{"formula": "tetragonal MgIr2O6", "sg": "P42/mnm, #136", "xc": "r2SCAN", "principal EFG component Vzz at the Mg site [×10²¹ V/m²]": 1.00, "EFG asymmetry parameter η at the Mg site": 0.09, "magnitude of CQ(Mg) [MHz]": 4.79, "highest pure quadrupole resonance frequency of magnesium [MHz]": 1.43}